Relaxed structures from a DFT study of an O vacancy near the interface of GeO2 on Ge(001)

They can include metastable forms and reference structures, such as a clean host or a free molecule. Learned potentials proposed many of the starting structures, and made any amorphous part.

A reaction's end (Ge124H8O63), relaxed in r2SCAN:
195
Lattice="11.3532 0 0 0 11.3532 0 0.4811 -0.3806 28.5721" pbc="T T T"
O 4.996 4.837 0.103
H 4.369 9.29 0.066
O 5.775 0.56 0.576
O 3.163 2.815 0.82
O 8.582 8.231 0.781
H 11.157 5.399 0.985
Ge 7.203 1.363 1.296
Ge 2.032 7.44 1.262
Ge 9.761 9.48 1.306
Ge 1.976 1.644 1.466
Ge 4.28 4.024 1.508
Ge 10.188 4.345 1.517
Ge 3.871 9.169 1.488
Ge 7.451 7.116 1.645
Ge 0.203 8.397 2.645
Ge 8.604 11.19 2.646
Ge 2.946 5.633 2.738
Ge 3.068 11.172 2.719
Ge 0.186 2.747 2.767
Ge 5.922 2.783 2.823
Ge 5.743 8.352 2.862
Ge 8.75 5.591 3.006
Ge 10.083 1.249 4.093
Ge 4.511 1.246 4.165
Ge 1.567 4.192 4.199
Ge 1.54 9.862 4.152
Ge 7.202 9.851 4.177
Ge 7.282 4.153 4.306
Ge 4.412 6.893 4.275
Ge 10.231 7.035 4.255
Ge 3.042 2.713 5.537
Ge 8.728 2.677 5.605
Ge 2.981 8.405 5.587
Ge 8.7 8.443 5.57
Ge 0.132 11.238 5.593
Ge 5.838 5.525 5.707
Ge 0.216 5.576 5.688
Ge 5.874 11.244 5.671
Ge 1.597 1.31 6.973
Ge 10.13 4.118 7.039
Ge 7.304 6.999 7.011
Ge 4.427 9.8 7.028
Ge 7.314 1.292 7.069
Ge 4.428 4.081 7.07
Ge 1.632 6.985 7.082
Ge 10.096 9.823 7.05
Ge 3.005 -0.112 8.412
Ge 0.213 2.708 8.447
Ge 8.707 5.562 8.427
Ge 5.873 8.384 8.442
Ge 5.879 2.693 8.477
Ge 3.043 5.541 8.486
Ge 0.178 8.392 8.461
Ge 8.709 11.229 8.499
Ge 4.433 1.27 9.864
Ge 10.162 1.29 9.89
Ge 1.624 4.109 9.897
Ge 7.299 4.156 9.855
Ge 4.484 6.959 9.892
Ge 10.125 6.954 9.883
Ge 1.621 9.811 9.855
Ge 7.28 9.787 9.891
Ge 3.059 2.694 11.322
Ge 8.742 2.758 11.252
Ge 0.212 5.54 11.296
Ge 5.886 5.526 11.315
Ge 3.062 8.411 11.277
Ge 8.708 8.368 11.314
Ge 0.225 11.2 11.3
Ge 5.814 11.179 11.279
Ge 7.254 1.319 12.553
Ge 1.672 1.222 12.732
Ge 10.167 4.126 12.731
Ge 1.671 6.967 12.678
Ge 7.276 6.953 12.74
Ge 10.168 9.776 12.72
Ge 4.471 4.121 12.767
Ge 4.434 9.791 12.798
Ge 8.663 -0.062 13.931
Ge 5.888 2.613 14.111
Ge 0.273 2.66 14.093
Ge 8.732 5.556 14.128
Ge 0.283 8.335 14.146
Ge 3.087 5.612 14.165
Ge 5.848 8.347 14.198
Ge 3.026 -0.163 14.292
Ge 10.132 1.219 15.394
Ge 7.325 9.877 15.39
Ge 7.348 4.029 15.455
Ge 1.671 4.12 15.491
Ge 10.196 6.922 15.561
Ge 4.547 1.213 15.685
Ge 4.426 7.009 15.758
Ge 1.623 9.712 15.756
Ge 9.22 8.931 16.557
Ge 10.957 10.726 16.721
Ge 9.021 2.852 16.806
Ge 5.843 5.304 16.834
Ge 3.385 3.044 16.905
Ge 11.387 5.245 16.89
Ge 6.011 11.106 17.024
O 10.2 4.024 17.379
Ge 3.06 8.434 17.37
O 4.563 4.232 17.509
H 6.922 0.672 17.832
O 7.035 5.697 18.129
H 0.663 5.655 18.198
O 8.549 8.839 18.204
O 8.493 2.128 18.348
O 10.83 0.1 18.361
O 2.621 2.464 18.444
O 5.816 7.97 18.458
Ge 4.905 9.537 18.539
O 2.212 7.393 18.62
H 3.17 0.884 18.806
O 3.634 0.133 19.239
O 10.797 7.432 19.326
Ge 6.697 6.845 19.424
O 6.446 3.499 19.579
Ge 9.328 8.34 19.674
O 1.178 9.707 19.653
Ge 8.109 2.948 19.828
Ge 1.059 7.969 19.808
Ge 11.136 10.738 19.917
H 5.003 9.725 20.041
Ge 2.476 3.138 20.073
O 0.896 3.837 20.222
O 9.365 4.097 20.246
O 3.682 4.364 20.351
O 8.079 7.369 20.388
O 9.823 9.76 20.578
Ge 5.392 4.371 20.693
O 5.778 6.068 20.716
Ge 3.784 0.459 20.97
O 11.577 0.674 20.968
O 2.73 1.832 21.212
O 7.975 1.871 21.205
Ge 10.811 3.96 21.225
O 5.453 0.795 21.345
O 1.296 7.588 21.499
O 3.385 10.367 21.857
O 10.843 5.474 22.048
Ge 6.484 1.972 22.127
O 5.787 3.585 22.212
O 10.686 2.768 22.483
O 5.592 8.512 22.507
Ge 11.242 1.123 22.623
Ge 0.401 6.753 22.767
Ge 4.321 9.59 23.124
O 10.035 0.046 23.225
O 7.663 6.527 23.626
O 10.424 7.605 23.577
O 1.272 1.019 23.692
O 3.407 2.883 23.703
Ge 6.069 7.28 23.701
O 6.878 1.586 23.765
O 4.634 6.231 23.876
O 1.657 6.269 23.89
O 3.134 8.683 24.028
O 4.947 10.877 24.128
H 3.975 3.501 24.178
Ge 3.145 6.995 24.498
Ge 6.495 0.13 24.637
Ge 2.059 2.275 24.623
Ge 9.196 6.779 24.553
O 7.873 10.406 24.563
O 0.908 3.568 24.832
Ge 9.473 -0.229 24.864
O 9.986 5.29 25.052
O 5.983 8.292 25.141
O 10.411 9.828 25.549
H 9.433 1.021 25.716
Ge 11.186 4.362 25.94
O 8.691 7.664 25.989
O 2.722 1.581 26.085
O 3.072 6.777 26.236
O 6.367 0.682 26.291
O 1.645 10.247 26.439
Ge 7.045 8.028 26.494
O 10.349 3.051 26.764
O 11.783 7.77 26.865
Ge 11.481 9.486 26.86
Ge 2.612 0.175 27.098
O 0.836 5.152 27.15
O 6.364 6.609 27.242
Ge 1.717 6.674 27.38
O 6.874 9.461 27.482
O 4.153 10.775 27.461
O 8.108 4.372 27.648
Ge 5.895 10.937 27.554
Ge 9.341 3.236 28.2
Ge 6.931 5.433 28.422
O 10.784 9.935 28.406
O 8.582 1.661 28.491
O 1.756 0.625 28.553

A reaction's end (Ge124H8O63), relaxed in r2SCAN:
195
Lattice="11.3532 0 0 0 11.3532 0 0.4811 -0.3806 28.5721" pbc="T T T"
O 5.003 4.809 0.109
H 4.351 9.269 0.06
O 5.783 0.566 0.552
O 3.139 2.828 0.822
O 8.556 8.225 0.788
H 11.133 5.43 1.021
Ge 7.195 1.363 1.295
Ge 2.018 7.432 1.272
Ge 9.74 9.471 1.304
Ge 1.949 1.644 1.429
Ge 4.264 4.022 1.514
Ge 10.167 4.358 1.523
Ge 3.849 9.162 1.481
Ge 7.433 7.104 1.657
Ge 0.177 8.393 2.644
Ge 8.58 11.187 2.643
Ge 0.16 2.745 2.748
Ge 2.925 5.634 2.742
Ge 3.034 11.174 2.696
Ge 5.898 2.778 2.824
Ge 5.715 8.348 2.857
Ge 8.725 5.59 3.022
Ge 10.045 1.264 4.084
Ge 1.5 9.879 4.141
Ge 4.465 1.252 4.153
Ge 1.529 4.197 4.187
Ge 7.163 9.858 4.167
Ge 7.236 4.167 4.31
Ge 4.372 6.908 4.278
Ge 10.196 7.047 4.26
Ge 2.996 2.725 5.528
Ge 8.682 2.691 5.6
Ge 2.934 8.425 5.58
Ge 8.653 8.458 5.565
Ge 11.44 11.256 5.584
Ge 5.789 5.543 5.709
Ge 0.177 5.584 5.681
Ge 5.826 11.253 5.657
Ge 1.539 1.339 6.965
Ge 10.072 4.144 7.031
Ge 7.243 7.03 7.009
Ge 4.369 9.828 7.022
Ge 10.039 9.85 7.041
Ge 7.256 1.31 7.055
Ge 4.368 4.102 7.063
Ge 1.578 7.008 7.072
Ge 2.941 -0.081 8.402
Ge 0.149 2.739 8.44
Ge 8.638 5.588 8.415
Ge 5.811 8.423 8.442
Ge 11.466 8.415 8.446
Ge 8.649 -0.094 8.492
Ge 5.814 2.71 8.462
Ge 2.982 5.567 8.478
Ge 7.226 4.176 9.836
Ge 1.546 9.846 9.834
Ge 4.354 1.312 9.858
Ge 10.092 1.329 9.884
Ge 1.543 4.155 9.891
Ge 4.417 6.993 9.878
Ge 10.038 6.993 9.864
Ge 7.205 9.844 9.896
Ge 8.665 2.794 11.248
Ge 5.735 -0.107 11.288
Ge 11.506 -0.117 11.286
Ge 2.973 2.74 11.313
Ge 5.812 5.55 11.29
Ge 11.462 5.583 11.282
Ge 2.98 8.446 11.25
Ge 8.629 8.413 11.302
Ge 7.157 1.407 12.581
Ge 1.544 7.039 12.643
Ge 1.586 1.267 12.723
Ge 10.07 4.172 12.735
Ge 7.205 6.969 12.706
Ge 10.08 9.834 12.709
Ge 4.371 4.185 12.752
Ge 4.341 9.832 12.765
Ge 8.551 -0.028 13.921
Ge 5.803 2.745 14.141
Ge 11.515 2.689 14.085
Ge 8.666 5.632 14.147
Ge 2.918 5.657 14.11
Ge 5.735 8.341 14.125
Ge 11.554 8.418 14.148
Ge 2.953 -0.113 14.268
Ge 7.233 9.819 15.316
Ge 9.994 1.275 15.39
Ge 1.559 4.155 15.477
Ge 7.21 4.223 15.523
Ge 4.478 1.266 15.641
Ge 10.152 6.994 15.579
Ge 4.216 7.093 15.671
Ge 1.516 9.822 15.761
Ge 9.114 8.965 16.587
Ge 8.86 2.933 16.765
Ge 10.827 10.804 16.75
Ge 3.257 3.039 16.865
Ge 11.302 5.284 16.913
Ge 5.601 5.501 16.868
Ge 5.947 11.087 16.911
O 9.993 4.161 17.304
O 4.569 4.14 17.445
Ge 2.96 8.542 17.374
H 7.07 0.518 17.588
O 6.311 6.409 18.216
O 8.373 8.844 18.205
O 8.3 2.257 18.32
H 0.548 5.612 18.262
O 10.736 0.19 18.383
O 2.433 2.57 18.362
H 5.312 2.845 18.487
O 2.1 7.481 18.59
Ge 4.664 9.879 18.642
H 6.381 1.776 18.711
O 5.493 2.034 19.003
O 10.678 7.528 19.308
Ge 9.187 8.401 19.684
O 5.572 8.729 19.662
O 1.099 9.776 19.656
O 7.118 4.262 19.801
Ge 6.36 7.18 19.795
Ge 0.949 8.034 19.806
Ge 8.415 3.076 19.869
Ge 11.057 10.811 19.931
Ge 2.792 2.875 20.055
O 10.008 3.725 20.054
O 4.022 4.114 20.169
O 7.983 7.418 20.458
O 9.716 9.841 20.543
Ge 4.205 -0.012 20.624
O 3.093 1.336 20.801
O 1.424 3.653 20.794
Ge 5.634 4.393 20.763
O 11.508 0.728 21.005
O 5.618 6.133 21.01
O 8.105 1.891 21.111
O 5.755 0.407 21.38
Ge 11.15 3.799 21.371
O 1.213 7.623 21.481
O 3.56 10.135 21.75
Ge 6.618 1.769 22.036
O 10.933 5.39 22.009
O 5.859 3.353 22.146
O 5.726 8.392 22.575
Ge 11.21 1.047 22.7
O 10.714 2.721 22.67
Ge 0.41 6.709 22.759
Ge 4.422 9.474 23.101
O 10 -0.05 23.246
O 3.355 2.728 23.507
O 10.407 7.519 23.568
O 7.035 1.424 23.685
O 7.687 6.37 23.714
O 1.244 0.897 23.751
Ge 6.105 7.149 23.77
H 3.905 3.443 23.851
O 4.655 6.119 23.944
O 1.683 6.239 23.867
O 3.212 8.606 24.026
O 4.987 10.771 24.138
Ge 3.171 6.932 24.515
Ge 6.537 0.033 24.608
Ge 2.101 2.178 24.581
Ge 9.226 6.689 24.597
O 7.895 10.271 24.64
O 1.041 3.529 24.897
Ge 9.482 11.018 24.902
O 10.072 5.225 25.071
O 6.006 8.195 25.186
O 10.478 9.745 25.543
H 9.453 0.914 25.757
O 2.836 1.489 26.009
Ge 11.257 4.29 25.965
O 8.73 7.591 26.028
O 6.394 0.644 26.248
O 3.067 6.729 26.254
Ge 7.088 7.995 26.526
O 1.695 10.162 26.482
O 10.383 2.996 26.778
O 11.781 7.714 26.932
Ge 11.513 9.434 26.887
Ge 2.656 0.129 27.073
O 0.86 5.095 27.203
O 6.379 6.601 27.3
Ge 1.731 6.623 27.408
O 6.909 9.44 27.499
O 4.189 10.745 27.481
Ge 5.932 10.92 27.53
O 8.118 4.353 27.639
Ge 9.355 3.224 28.194
Ge 6.943 5.398 28.441
O 10.781 9.921 28.408
O 1.768 0.647 28.491
O 8.6 1.653 28.507

A reaction's end (Ge124H8O63), relaxed in r2SCAN:
195
Lattice="11.3532 0 0 0 11.3532 0 0.4811 -0.3806 28.5721" pbc="T T T"
H 4.341 9.286 0.049
O 4.944 4.911 0.118
O 5.775 0.564 0.645
O 3.155 2.842 0.81
O 8.548 8.235 0.784
H 11.092 5.44 0.979
Ge 2.039 7.432 1.269
Ge 9.745 9.466 1.311
Ge 7.205 1.367 1.354
Ge 1.947 1.666 1.396
Ge 4.26 4.049 1.509
Ge 3.851 9.175 1.476
Ge 10.147 4.382 1.551
Ge 7.429 7.119 1.667
Ge 0.182 8.384 2.637
Ge 0.158 2.756 2.737
Ge 3.02 11.188 2.676
Ge 8.591 11.179 2.662
Ge 5.895 2.807 2.829
Ge 2.92 5.636 2.753
Ge 5.71 8.361 2.858
Ge 8.716 5.614 3.047
Ge 4.453 1.267 4.138
Ge 10.05 1.268 4.082
Ge 1.495 9.882 4.127
Ge 1.52 4.199 4.188
Ge 7.159 9.86 4.174
Ge 7.23 4.178 4.323
Ge 4.369 6.912 4.275
Ge 10.197 7.06 4.272
Ge 2.985 2.724 5.525
Ge 8.675 2.686 5.595
Ge 2.924 8.424 5.568
Ge 8.645 8.46 5.572
Ge 5.809 11.259 5.645
Ge 11.436 11.251 5.577
Ge 5.776 5.548 5.713
Ge 0.165 5.578 5.682
Ge 1.532 1.329 6.956
Ge 7.243 1.306 7.047
Ge 10.063 4.134 7.026
Ge 7.234 7.026 7.007
Ge 4.358 9.822 7.005
Ge 10.03 9.85 7.039
Ge 4.355 4.101 7.06
Ge 1.569 7.005 7.065
Ge 2.927 -0.101 8.386
Ge 11.489 2.72 8.429
Ge 8.622 5.572 8.403
Ge 5.795 8.416 8.43
Ge 11.451 8.404 8.438
Ge 8.63 -0.105 8.485
Ge 5.801 2.704 8.454
Ge 2.964 5.56 8.475
Ge 4.342 1.285 9.831
Ge 7.214 4.167 9.83
Ge 10.021 6.973 9.847
Ge 1.53 9.832 9.824
Ge 10.074 1.314 9.874
Ge 1.528 4.13 9.878
Ge 4.4 6.988 9.869
Ge 7.189 9.823 9.885
Ge 8.648 2.777 11.239
Ge 2.96 8.436 11.244
Ge 5.719 -0.126 11.268
Ge 11.479 -0.14 11.273
Ge 2.957 2.696 11.283
Ge 5.793 5.541 11.276
Ge 11.432 5.551 11.26
Ge 8.606 8.38 11.287
Ge 7.144 1.38 12.562
Ge 1.517 7.001 12.603
Ge 1.556 1.246 12.706
Ge 4.362 4.134 12.701
Ge 10.046 4.149 12.733
Ge 7.178 6.952 12.71
Ge 10.051 9.8 12.687
Ge 4.321 9.834 12.755
Ge 8.531 -0.058 13.903
Ge 2.884 5.572 14.025
Ge 5.793 2.718 14.117
Ge 11.498 2.667 14.08
Ge 5.713 8.347 14.113
Ge 11.513 8.361 14.106
Ge 8.618 5.581 14.152
Ge 2.919 -0.12 14.261
Ge 7.188 9.845 15.328
Ge 9.995 1.221 15.373
Ge 1.556 4.121 15.473
Ge 4.208 6.959 15.537
Ge 4.444 1.292 15.627
Ge 7.21 4.13 15.56
Ge 10.106 6.948 15.558
Ge 1.507 9.73 15.695
Ge 9.077 8.933 16.546
Ge 10.833 10.719 16.686
Ge 8.884 2.845 16.813
Ge 5.596 5.458 16.835
Ge 5.879 -0.225 16.905
Ge 3.298 3.097 16.9
Ge 11.278 5.245 16.89
Ge 2.93 8.324 17.193
O 10.034 4.065 17.343
O 4.439 4.303 17.571
H 6.875 0.604 17.703
O 6.378 6.515 18.037
H 0.527 5.588 18.232
O 8.373 8.839 18.182
O 10.737 0.101 18.317
O 8.393 2.146 18.387
O 2.459 2.574 18.371
Ge 4.517 9.742 18.38
O 2.045 7.381 18.506
H 3.527 10.547 19.218
O 10.638 7.447 19.324
O 5.517 8.829 19.543
O 6.796 4.071 19.576
Ge 6.307 7.286 19.611
O 1.073 9.694 19.65
Ge 0.933 7.953 19.745
Ge 9.162 8.359 19.66
O 5.428 0.642 19.824
Ge 8.199 3.046 19.86
Ge 11.039 10.744 19.874
H 6.339 0.811 20.117
Ge 2.629 2.91 20.069
O 9.634 3.934 20.266
O 7.895 7.416 20.39
O 9.691 9.8 20.519
O 1.183 3.735 20.574
O 4.011 3.852 20.552
O 5.406 6.261 20.725
O 2.796 1.334 20.816
Ge 5.582 4.539 20.768
O 11.435 0.719 20.895
O 7.71 1.875 21.112
Ge 4.32 0.597 21.191
Ge 10.988 3.852 21.372
O 1.258 7.522 21.409
O 3.973 10.365 21.799
O 10.939 5.367 22.191
O 6.313 4.048 22.313
O 5.097 1.589 22.411
Ge 6.678 2.345 22.471
Ge 11.272 1.035 22.603
O 10.629 2.658 22.583
O 5.926 8.453 22.591
Ge 0.494 6.72 22.777
O 10.137 -0.099 23.233
Ge 4.687 9.565 23.181
H 3.941 2.632 23.297
O 1.372 0.952 23.568
O 10.541 7.566 23.633
O 3.239 3.181 23.688
O 7.827 6.442 23.763
Ge 6.253 7.214 23.815
O 4.786 6.225 23.945
O 1.81 6.328 23.862
O 7.309 1.729 23.96
O 3.386 8.712 23.984
O 5.262 10.866 24.211
Ge 3.298 7.027 24.499
Ge 2.077 2.236 24.553
Ge 9.343 6.772 24.668
Ge 6.731 0.257 24.759
O 8.054 10.475 24.765
Ge 9.7 -0.255 24.926
O 0.824 3.39 24.872
O 10.098 5.291 25.206
O 6.138 8.293 25.203
O 10.61 9.76 25.548
H 9.825 1.023 25.731
O 2.848 1.421 25.896
Ge 11.273 4.297 26.033
O 8.826 7.697 26.081
O 3.152 6.869 26.242
O 6.471 0.783 26.402
Ge 7.175 8.068 26.576
O 1.795 10.076 26.566
O 10.389 3.04 26.882
Ge 11.58 9.395 26.925
O 0.453 7.668 26.969
Ge 2.688 0.134 27.051
O 1.052 5.053 27.143
O 6.447 6.652 27.286
Ge 1.825 6.63 27.388
O 6.965 9.508 27.547
O 4.237 10.798 27.474
Ge 5.969 10.973 27.598
O 8.053 4.317 27.673
Ge 9.314 3.234 28.26
O 1.78 0.717 28.43
Ge 6.928 5.431 28.449
O 10.813 9.906 28.419
O 8.604 1.639 28.553

A reaction's end (Ge124H8O63), relaxed in HSE06:
195
Lattice="11.3532 0 0 0 11.3532 0 0.4811 -0.3806 28.5721" pbc="T T T"
O 5.016 4.838 0.146
H 4.335 9.294 0.074
O 5.813 0.562 0.547
O 8.572 8.247 0.821
O 3.154 2.844 0.855
H 11.155 5.447 1.039
Ge 7.204 1.361 1.315
Ge 2.028 7.431 1.298
Ge 9.76 9.481 1.332
Ge 1.96 1.661 1.434
Ge 4.278 4.036 1.536
Ge 10.185 4.376 1.539
Ge 3.853 9.173 1.503
Ge 7.449 7.121 1.669
Ge 0.188 8.395 2.666
Ge 3.033 11.187 2.708
Ge 8.594 11.196 2.664
Ge 0.173 2.756 2.759
Ge 5.906 2.78 2.837
Ge 2.939 5.643 2.765
Ge 5.726 8.359 2.87
Ge 8.734 5.601 3.035
Ge 10.059 1.275 4.095
Ge 4.47 1.261 4.164
Ge 1.539 4.205 4.201
Ge 1.508 9.886 4.154
Ge 7.172 9.869 4.183
Ge 7.247 4.172 4.319
Ge 4.385 6.92 4.292
Ge 10.205 7.054 4.277
Ge 3.008 2.737 5.538
Ge 8.697 2.7 5.607
Ge 2.946 8.437 5.588
Ge 8.664 8.468 5.575
Ge 0.097 11.264 5.595
Ge 0.189 5.592 5.694
Ge 5.802 5.552 5.717
Ge 5.834 11.266 5.668
Ge 1.552 1.347 6.969
Ge 10.085 4.152 7.039
Ge 7.257 7.038 7.014
Ge 4.379 9.838 7.03
Ge 7.268 1.325 7.063
Ge 4.379 4.115 7.071
Ge 1.591 7.021 7.08
Ge 10.048 9.86 7.05
Ge 2.954 -0.069 8.406
Ge 0.163 2.744 8.442
Ge 8.654 5.599 8.418
Ge 5.824 8.432 8.443
Ge 8.657 -0.085 8.498
Ge 5.831 2.73 8.469
Ge 2.993 5.58 8.485
Ge 11.479 8.428 8.452
Ge 7.239 4.202 9.846
Ge 1.556 9.863 9.838
Ge 4.374 1.323 9.853
Ge 10.102 1.339 9.884
Ge 1.559 4.156 9.891
Ge 4.426 7.012 9.882
Ge 10.054 7.001 9.868
Ge 7.215 9.847 9.899
Ge 8.677 2.807 11.244
Ge 5.748 -0.1 11.286
Ge 11.51 -0.105 11.289
Ge 2.998 2.746 11.308
Ge 5.825 5.583 11.299
Ge 11.478 5.585 11.277
Ge 8.642 8.419 11.303
Ge 2.995 8.47 11.252
Ge 7.177 1.409 12.571
Ge 1.562 7.047 12.623
Ge 1.608 1.273 12.711
Ge 4.398 4.192 12.742
Ge 10.079 4.182 12.73
Ge 7.207 7.01 12.73
Ge 10.089 9.834 12.708
Ge 4.345 9.865 12.776
Ge 8.574 -0.013 13.921
Ge 5.819 2.735 14.127
Ge 11.552 2.709 14.06
Ge 8.652 5.624 14.138
Ge 2.956 5.68 14.082
Ge 11.572 8.416 14.123
Ge 5.758 8.417 14.155
Ge 2.945 -0.099 14.288
Ge 10.057 1.272 15.36
Ge 1.578 4.199 15.439
Ge 7.225 9.924 15.383
Ge 7.24 4.174 15.526
Ge 10.135 7.008 15.528
Ge 4.466 1.31 15.644
Ge 4.276 7.083 15.649
Ge 1.528 9.79 15.76
Ge 9.106 8.969 16.565
Ge 8.941 2.914 16.745
Ge 10.835 10.767 16.718
Ge 3.3 3.147 16.834
Ge 5.653 5.482 16.845
Ge 11.309 5.322 16.859
Ge 5.917 -0.152 16.987
O 10.062 4.15 17.281
Ge 2.985 8.475 17.341
O 4.484 4.295 17.478
H 6.869 0.737 17.788
O 2.474 0.03 17.883
H 2.341 0.98 18.086
H 0.58 5.689 18.187
O 6.462 6.351 18.157
O 8.418 8.801 18.196
O 8.5 2.14 18.276
O 2.429 2.615 18.309
O 10.75 0.106 18.373
H 1.954 10.901 18.543
O 2.118 7.486 18.617
Ge 4.638 9.851 18.61
O 10.71 7.514 19.339
O 6.874 3.885 19.57
O 5.591 8.671 19.578
Ge 6.391 7.143 19.712
Ge 9.196 8.346 19.678
O 1.066 9.774 19.725
Ge 8.352 2.959 19.797
Ge 0.971 8.022 19.828
Ge 10.983 10.78 19.95
Ge 2.696 2.833 20.037
O 9.797 3.862 20.131
O 3.967 3.981 20.243
O 7.991 7.36 20.428
Ge 4.166 -0.078 20.603
O 2.99 1.236 20.647
O 9.674 9.79 20.555
O 1.276 3.569 20.686
Ge 5.599 4.321 20.694
O 5.644 6.051 20.877
O 11.416 0.72 20.992
O 8.121 1.835 21.106
O 5.69 0.598 21.18
Ge 11.041 3.813 21.344
O 1.234 7.617 21.499
O 3.591 10.125 21.801
Ge 6.631 1.787 22.021
O 10.974 5.394 22.013
O 5.949 3.401 22.135
O 10.67 2.725 22.648
O 5.715 8.316 22.575
Ge 11.191 1.066 22.689
Ge 0.438 6.703 22.775
Ge 4.449 9.42 23.125
O 10.036 -0.053 23.288
O 3.348 2.77 23.489
O 10.437 7.491 23.594
O 1.26 0.943 23.685
O 7.017 1.399 23.657
O 7.71 6.347 23.727
H 3.916 3.463 23.837
Ge 6.125 7.104 23.787
O 1.716 6.229 23.867
O 4.676 6.086 23.977
O 3.253 8.572 24.07
O 5.052 10.742 24.091
Ge 3.195 6.897 24.544
Ge 6.566 0.025 24.615
Ge 2.109 2.191 24.561
Ge 9.243 6.671 24.609
O 7.928 10.286 24.662
O 1.033 3.508 24.922
Ge 9.514 11.015 24.935
O 10.081 5.216 25.102
O 6.038 8.174 25.174
O 10.487 9.745 25.599
H 9.484 0.918 25.781
O 2.853 1.477 25.965
Ge 11.264 4.28 25.99
O 8.734 7.583 26.022
O 6.397 0.637 26.243
O 3.076 6.691 26.274
Ge 7.101 7.991 26.526
O 1.7 10.198 26.491
O 10.386 3.001 26.807
Ge 11.546 9.441 26.921
O 0.484 7.732 26.97
Ge 2.674 0.154 27.069
O 0.862 5.1 27.213
O 6.405 6.603 27.306
Ge 1.752 6.609 27.439
O 6.899 9.44 27.477
O 4.203 10.769 27.474
Ge 5.942 10.924 27.535
O 8.12 4.344 27.681
Ge 9.366 3.228 28.223
O 10.835 9.918 28.447
O 1.801 0.696 28.478
Ge 6.955 5.409 28.456
O 8.626 1.662 28.553
